Within r2SCAN+rVV10, monoclinic ZnSe₂·5H₂O (space group P2₁) is found to have an average volume per atom of 10 Å3/atom.